Calculated properties

Sn on Si's site near the interface of SiO2 on Si3N4, 1.2 Å into the amorphous SiO2 from interface 2, at a site bonded to 1 N + 3 O by DFT-HSE06 (remark: one site in one model; shallow levels aren't counted) -> thermodynamically stable charge state with EF at the valence band maximum of amorphous Si3N4 0.00 e, defect charge state with the Fermi level at the conduction band edge of amorphous Si3N4 -2 e